We ran transition-state theory with Eckart tunneling on ωB97M-V//ωB97X-D3(BJ) (ωB97X-V for some structures) on the gas-phase oxidative-addition pathway from W(CO)5 + Si2H6 to W(SiH3)2(CO)5 (remark: this method missed its lab check on rates; overstated, as the saddle lies below the reactants; may be far slower at low pressure) and found that its log10 of the reaction probability per collision (100 °C, high-pressure limit) is -2.0, its log10 of the reaction probability per collision (200 °C, high-pressure limit) is -2.6, its log10 of the reaction probability per collision (300 °C, high-pressure limit) is -3.0 and its log10 of the reaction probability per collision (400 °C, high-pressure limit) is -3.2.